First-principles data

When Pb substituting for Cu in Cu3Sn (space group P63/mmc) (1 in 18) is calculated with r²SCAN+SOC, the DOS within ~0.4 eV of EF is 0.254 states/eV per atom.
We ran HSE06+D3(BJ) on a neutral missing Ga atom (site 1 of 4) in triclinic In₄Ga₄SSe₇ (space group P1) (supercell size: 32 atoms, reference: pure elements) (remark: doubtful: it includes the strain energy of another functional's geometry) and found that its defect formation enthalpy ΔHf is 2.95 eV.
When monoclinic Zn₈S₅Te₃ (space group Cm) is calculated with HSE, the enthalpy of formation is -0.78 eV per atom.
When tetragonal Zn₃Ga₂Ge₃N₈ (space group P4̄) is calculated with r²SCAN, the lattice parameter a is 4.529 Å and the lattice parameter c is 8.864 Å.
When an Al substitutional on As (site 2 of 3) in tetragonal La₂Co₃CuAs₄ (space group P4̄m2) (doped with 25% aluminum) is calculated with LDA, the DOS within ~0.4 eV of EF is 0.793 states/eV per atom, the spin polarisation in the vicinity of the Fermi level is -16.95 %, the total magnetic moment per cell is 0.866 Bohr magnetons and the largest atomic spin magnetic moment is 0.767 Bohr magnetons.
We ran HSE on a (100)-cut slab of CaScSe₂ (≈8-Å-thick layer, film plane {110} in the underlying cubic frame, outermost Ca exchanged for Mg) and found that its electron work function is 3.46 eV.
When monoclinic Ni₂Co₈Pt (space group C2/m) is calculated with GGA-PBEsol, the enthalpy of formation is 0.00 eV per atom.
When La2AgCu3Al4 (space group P-4m2) is calculated with r²SCAN, the DOS within ~0.4 eV of EF is 0.599 states/eV per atom.
We ran HSE on the orthorhombic LaSc₂Ga₄ (100) surface (space group Immm) (8.1 Å thin film) and found that its DOS within ~0.2 eV of EF is 0.637 states/eV per atom.
When a Co substitutional on Fe (next to 1 Al and 13 Fe) in tetragonal Fe₈Al (space group I4/mmm) (1/24 substitution) is calculated with HSE (remark: doubtful: it includes the strain energy of another functional's geometry), the substitution energy E_sub is -0.60 eV.
We ran LDA on Pb substituting for Sb in a sheet of SbSeO (1 in 10) (remark: doubtful) and found that its electron work function is 4.90 eV.
When a Bi substitutional on Sn in cubic Ba₄LaSn₃O₁₂ (space group Im3̄m) (1/6 substitution) is calculated with r²SCAN+SOC, the DOS within ~0.4 eV of EF is 0.554 states/eV per atom.
We ran LAK on a neutral Pb self-interstitial in tetragonal MgPb₂S₂Se (space group I4/mmm) (supercell size: 30 atoms, reference: pure elements) (remark: doubtful: it includes the strain energy of another functional's geometry) and found that its defect formation enthalpy ΔHf is 3.16 eV.
When MgZn3Cd2S2Se4 (space group Cm) is calculated with GGA-PBEsol, the enthalpy of formation is -0.75 eV per atom.
When monoclinic KC₂N₂Br (space group C2/m) is calculated with GGA-PBEsol, the Hill-averaged shear modulus GH is 3.16 GPa, the aggregate Young's modulus Y (VRH) is 8.60 GPa, the polycrystalline Poisson's ratio ν (Hill average) is 0.363, the isotropic aggregate VP is 2.734 km s⁻¹, the isotropic aggregate VS is 1.269 km s⁻¹ and the θD from elastic constants is 147.2 K.
We ran rev-vdW-DF2 on Au substituting for Cd in Cs4CdZnPb2 (space group C2/m) (1 in 4) (remark: doubtful: the moment doesn't fit the electron count, so bands are partly filled on this k-mesh) and found that its total magnetic moment per cell is 0.751 Bohr magnetons and its largest atomic spin magnetic moment is 0.125 Bohr magnetons.
We ran r²SCAN+rVV10 on a free-standing 2D crystal of monoclinic Mo₂STe₃ (space group C2/m) (1-layer) and found that its enthalpy of formation is -0.39 eV per atom.
We ran LDA on the tetragonal BaAg₂Zn₂ (100) surface (space group I4/mmm) (9.4 Å thin film) and found that its DOS within ~0.2 eV of EF is 0.442 states/eV per atom.
When the tetragonal HfPdZn₄ (110) surface (space group P4/mmm) (10.6 Å thin film) is calculated with HSE, the computed band gap is 0.00 eV.
We ran HSE on the tetragonal Nb₅Ru₃ (110) surface (space group P4/mmm) (4.5 Å thin film) (remark: doubtful: it includes the strain energy of another functional's geometry) and found that its γ_surf is 2.37 J/m2.
When orthorhombic Mo₂IrPt₅ (space group Amm2) is calculated with GGA-PBEsol, the enthalpy of formation is -0.24 eV per atom.
We ran HSE on the cubic Sr₈N₄O (001) surface (space group F4̄3m) (10.8 Å thin film) and found that its computed band gap is 0.00 eV.
We ran WC on the tetragonal V₄SiSb₂ (101) surface (space group I4/mcm) (4.2 Å thin film) and found that its DOS within ~0.2 eV of EF is 0.918 states/eV per atom.
When a Sb substitutional on Te in tetragonal KAuTe₂ (space group P4/mbm) (1/16 substitution) is calculated with GGA-PBEsol, the total magnetic moment per cell is 0.997 Bohr magnetons and the largest atomic spin magnetic moment is 0.189 Bohr magnetons.
When tetragonal CaIr₂In₇ (space group I4/mmm) is calculated with GGA-PBEsol, the DOS within ~0.4 eV of EF is 0.501 states/eV per atom.
We ran r²SCAN on the (010) surface of TiMn2Pt3 (space group Cmmm) (17.7 Å film) (remark: not the ground state; doubtful) and found that its electron work function is 4.47 eV.
When the rhombohedral YScCSe (112̄0) surface (space group R3m) (3.6 Å thin film) is calculated with PET-OMat-S (machine-learned potential), the γ_surf is 0.98 J/m2.
When orthorhombic TaMo (space group Pmmm) is calculated with BEEF-vdW (remark: doubtful: it includes the strain energy of another functional's geometry), the enthalpy of formation is -0.16 eV per atom.
When CsCdCl2Br (space group P4/mmm) is calculated with HISS, the computed largest energy gap near the Fermi level is 3.190 eV and the computed energy separation between the highest filled and lowest empty states is 3.190 eV.
We ran LDA on a neutral missing Cd atom in rhombohedral K₄CdBi₂ (space group R3̄m) (supercell size: 28 atoms, reference: pure elements) (remark: doubtful: it includes the strain energy of another functional's geometry) and found that its defect formation enthalpy ΔHf is 1.13 eV.
When a (110) film of InP (about 10 Å thick, with Sb for the outermost P) is calculated with HSE, the computed band gap is 0.83 eV.
We ran GGA-PBEsol on a neutral Y-on-Sc antisite (site 2 of 2) in Y3Sc2In2N7 (space group R3m) (42-atom cell, from the pure elements) and found that its defect formation enthalpy ΔHf is 0.26 eV.